DFT results

Q: What does r2SCAN meta-GGA give for V15Rh (Pm-3m)?
A: The N_3d(EF) of V in states/(eV·V atom) is 1.24 and the N_4d(EF) of Rh in states/(eV·Rh atom) is 0.29.

Task: estimate the r2SCAN meta-GGA result for La6Zn2C (P2_1/c, monoclinic).
Answer: number of electrons per f.u. not assigned to any atom 0.22

Task: estimate the r2SCAN shifted to the HSE06 gap result for Ni2In-type CaH2 (P6_3/mmc, hexagonal).
Answer: no(589 nm) 2.26 and index of refraction for c-polarized light (589 nm) 2.11

Q: What does r2SCAN+rVV10 give for B2 EuSe?
A: The N(EF) is 0.24 per eV per atom.

Q: What does r2SCAN meta-GGA give for Mo2Cr4Al3C3 (C2/c)?
A: The E_form is -0.14 eV per atom.

Task: estimate the r2SCAN meta-GGA result for Ru2ZrIn (Fm-3m, cubic).
Answer: closest Ru–In contact distance 2.79 Å and closest Ru–Zr contact distance 2.79 Å

Task: estimate the r2SCAN meta-GGA result for ZnSeF (C2, monoclinic).
Answer: mh at 7° to [100] 1.0 m₀, hole effective mass along the b axis 2.3 m₀ and mh at 7° to the (001) plane normal 2.9 m₀

Task: estimate the r2SCAN meta-GGA result for BaInAl (C2/m).
Answer: K0 36 GPa

Q: What does r2SCAN+rVV10 give for the 121Sb Mössbauer spectrum of BiHgSbS4 (C2/m)?
A: The isomer shift at Sb nuclei (InSb standard) is -6.93 mm/s, the nuclear quadrupole coupling constant of antimony is 9.03 mm/s, the electric field gradient Vzz at Sb is -20.6 ×10²¹ V/m² and the EFG asymmetry parameter η at the Sb site is 0.03.

Task: estimate the r2SCAN+U result for BaCoCr2O8 (C2/m).
Answer: electron effective mass m* 2.00 m₀

Q: What does r2SCAN meta-GGA give for SrLaIrO6 (P-31c, trigonal)?
A: The local magnetic moment on Ir is 0.77 μ_B and the local magnetic moment on O is 0.12 μ_B.

Q: What does r2SCAN with spin–orbit coupling give for C11H13NO3 (P2_1, monoclinic)?
A: The spin splitting ΔEVB is 0.00 meV and the spin splitting of the conduction band is 0.00 meV.